First-principles data

Task: estimate the r2SCAN ΔSCF on r2SCAN+rVV10 geometries result for fluorinated monoclinic ZrO2(001), with 7.5 bridging F per nm² (remark: its lab check passed, but had no case like this; its calibration, in a metal, may not carry over).
Answer: Zr 3d5/2 core-level binding energy of an interior atom about 5 Å below the surface (relative to vacuum, calibrated against one experimental peak) 187.76 eV